- GeN4SiZn2 (Pc): HSE12s calculated band gap 4.41 eV
- C2GeMo4Sb (P-6m2): r2SCAN meta-GGA volume per atom 14.0 Å³/atom